Calculated properties

scalar-relativistic MP2 predicts that a free pair of neutral sodium and vanadium atoms (lowest electronic state found, relative to the separate atoms) (remark: not checked against measurements) has an interaction potential at an internuclear distance of 1.6 Å of 4.830 eV.
RPBE//r2SCAN+rVV10 predicts that the etch step (*O)2Si(OH)2 + H2O(g) → (*O)Si(OH)3 + *OH (H2O breaking the Si-O back bond; once the site has reacted with 1 H2O) on amorphous SiO2 with a surface OH density of 4.1 nm⁻² (at the Si that starts bonded to O at 1.62, O at 1.63, O at 1.63 and O at 1.64 Å, whose 1.63 Å bond breaks, 1.45 nm² cell) (remark: r2SCAN+rVV10 missed its lab check on barriers; a higher saddle may lie on the way; one patch of a glass that a learned potential made; one site of one small amorphous model; the surface is metastable, as it has a lower form) has an activation barrier relative to the adsorbed reactants of 1.72 eV, a transition-state energy relative to the separated reactants of 1.36 eV and a reverse barrier of 1.64 eV.
DFT-HSE06 gives the point defect Zr_Ge in argutite (GeO2) (in its lowest form at each charge) (remark: not checked against measurements) a lowest principal elastic dipole moment at charge 0 (positive sign: defect expands the lattice) of 11.2 eV, an intermediate principal elastic dipole component, charge 0 (sign convention: positive = expansive) of 19.2 eV and a maximum eigenvalue of the elastic dipole tensor Pij for q = 0 (positive = expansive) of 23.1 eV.
r2SCAN+rVV10 predicts that a (001)-cut slab of θ-Al2O3 (C2/m) with 6 cationic layers and vacuum on both sides (indexed on a 11.8 × 2.9 × 5.6 Å cell, bare) (remark: not checked against measurements; it may have no barrier to the lower form; only metastable) has a ⟨q_Bader⟩ of cations in cation layer 1 (surface layer = 1, average of both faces) of 2.48 e, a ⟨q_Bader⟩ of cations in cation layer 2 (surface layer = 1, average of both faces) of 2.50 e and a ⟨q_Bader⟩ of cations in cation layer 3 (surface layer = 1, average of both faces) of 2.50 e.
r2SCAN+rVV10 predicts that monoclinic (P21/c) Hf0.5Zr0.5O2 with Er on 6.25% of the cation sites and compensating vacancies on 1.56% of the O sites (clamped to the polar phase's (111) plane at +2% biaxial strain, in its own lowest orientation, one quasi-random Hf15Zr15Er2O63 cell) has an effective coordination number around O of 3.4 and a mean bond distance of O to its bonded neighbours of 2.130 Å.
optB88-vdW//r2SCAN+rVV10 predicts that the reaction Ru(tmm)(CO)3 → Ru(tmm)(CO)2* + CO* (Ru(tmm)(CO)3 = tricarbonyl(trimethylenemethane)ruthenium) at a full inhibitor layer of butanal (bound by butanal → C4H7O* + ½ H2; 3.8 per nm²) on clean ruthenium (0001) surface (1.57 nm² cell) (remark: not checked against measurements; the inhibitors move aside, over an unknown barrier; the top may be a constrained point on the way into the layer) has a transition-state energy relative to the separated reactants of 1.17 eV and a transition-state energy difference between the inhibited and uninhibited surfaces (inhibited − uninhibited, each at its best site) of 4.32 eV.
PBEsol on HSE06 geometries predicts that Zn on Si's site next to interstitial O in diamond cubic Si (space group Fd-3m) (charge -1, spin 1/2, about Cs symmetry, nucleus: Si with 1 O at 1.63 Å, 2 Si at 2.32 Å and 1 Zn at 2.48 Å, with the most spin) (remark: the isotropic part lacks core polarization) has a ²⁹Si isotropic hf coupling (Axx + Ayy + Azz)/3 of -174 MHz and an axial component b of the ²⁹Si hyperfine tensor (A∥ = a + 2b) of -25.3 MHz.
r2SCAN+rVV10//rev-vdW-DF2 predicts that CHCHCO* + O* → CCHCO* + OH* on Co(0001) (remark: not checked against measurements) has a surface reaction energy ΔE, each adsorbate in its own cell of 0.33 eV.
B2GP-PLYP-D3(BJ)//ωB97X-D3(BJ) gives the gas-phase ion-pair formation e⁻ + SiMeF → SiF⁺ + CH3⁻ + e⁻ (remark: not checked against measurements) a minimum energy thermochemically required for the reaction at 0 K of 10.50 eV.
PBEsol ΔSCF on r2SCAN+rVV10 geometries gives a C atom (in C2F3O; bonded to 3 F and C) of reacted CF3COOH (split into OH (on Co and Si) and C2F3O (on Co and Si)) on bare CoSi2(111) slab whose topmost trilayer is Si–Co–Si (coverage 0.91 per nm²) (remark: not checked against measurements; other products may be lower) a ΔBE(C 1s) vs. C bonded to 3 F and C in CF3COOH(g) after adding Φ of the adsorbate-free surface of -2.62 eV.
r2SCAN+rVV10 gives 6-atom Ir cluster on the Ta(110) surface (lowest form found, unreacted with the surface) (remark: this method missed its lab check) a per-atom dissociation energy of the supported cluster into isolated adatoms of -0.12 eV, an E_detach (one atom to an isolated adatom) of -0.08 eV, an E_form per atom (vs. bulk metal) of -0.73 eV, a binding energy per atom relative to free atoms (positive = bound) of 8.31 eV, a ΔE of fission into supported clusters of size 4 and 2 of 0.16 eV and a ΔE of fission into supported clusters of size 3 and 3 of 0.22 eV.
HSE06 on r2SCAN geometries predicts that an O atom (bonded to 2 In, 1 Ga and 1 Zn; 3.17 Å from the defect) at an O vacancy (charge 0; the missing O was bonded to 2 In and 1 Ga; nearest metals In at 1.7 Å, In at 1.9 Å, Ga at 2.3 Å, In at 3.3 Å and In at 3.7 Å) in amorphous InGaZnO_x (In/Ga/Zn molar ratio 3/1/2) (remark: such values missed their lab check; a learned potential made the glass; it may ionize in a larger cell; the sign means little, as η is near 1) has a ¹⁷O quadrupole coupling constant (C_Q) of -4.82 MHz.
harmonic transition-state theory on r2SCAN+rVV10//rev-vdW-DF2 gives the splitting of surface-bound MoOBr into surface-bound MoO and one bromine adatom on the (001) face of beta-Mo2N terminated by molybdenum and nitrogen (remark: the same calculation in rev-vdW-DF2 missed its lab check on barriers; the saddle has no imaginary mode on a rigid slab) a log₁₀ of the forward rate constant kf (s⁻¹) at 200 °C of 4.0, a log₁₀ of the forward rate constant kf (s⁻¹) at 300 °C of 5.6, a log₁₀ of the forward rate constant kf (s⁻¹) at 400 °C of 6.6 and a log₁₀(k_−1/s⁻¹), reverse step, per site with θ = 1 for each reacting adsorbate, T = 300 °C of 11.9.
r2SCAN+rVV10 predicts that a Pca2_1 ZrO2 (101) slab in vacuum (8 cation layers) (polar axis c, with 1 H2O taken up on each face per 37 Å² cell) (remark: not checked against measurements; includes the effect of the field from its faces' net charge; it may have no barrier to the lower form; only metastable) has an excess normal force per unit width per face along the 5.06 Å cell edge (positive in tension) of -2.56 N/m, a half the slab's total excess 2D stress perpendicular to the 5.06 Å lattice vector (tensile positive) of 0.70 N/m and a magnitude of the shear component of the excess stress per face along the 5.06 Å axis of 0.28 N/m.
r2SCAN+rVV10 gives the 4-cation-layer rutile (P42/mnm) TiO2(110) slab in vacuum (2×1 cell, with 1 H2O taken up on each face per 38 Å² cell) (remark: not checked against measurements) a layer-averaged bond length for cation layer 1 (layer 1 outermost, both faces averaged) of 1.930 Å and a layer-averaged bond length for cation layer 2 (layer 1 outermost, both faces averaged) of 1.942 Å.
rev-vdW-DF2 predicts that an ordered monolayer of the alkyne C20H38 (Ge-H* + R-C≡CH → Ge-CH=CHR*, R = octadecyl) on Ge(100)-(2×1):H with one H per dimer Ge (3.13 molecules per nm², 1 per cell) (remark: this kind of calculation missed its lab check; such tilts were far too large) has a polar angle of the tail axis measured from the substrate normal of 58 degrees.